| compound | space group | functional | band gap by QSGW with the vertex [eV] | least direct gap by QSGW with the vertex [eV] |
|---|---|---|---|---|
| rubidium cyanate | No. 46 | QSGW with the vertex | 8.83 | 8.91 |
| Ga4PbSb2Te | No. 121 | QSGW with the vertex | 0.47 | 0.47 |